AlTb₃ (Pm3̄m, cubic) by r²SCAN (remark: 4f levels left out) → theoretical bandgap energy 0.0 eV
chalcopyrite BeP₂Si by G0W0 from r2SCAN → theoretical spin-orbit-corrected G0W0 minimum direct gap 2.12 eV, theoretical offset of the smallest direct gap above the band gap in G0W0 with SOC 0.00 eV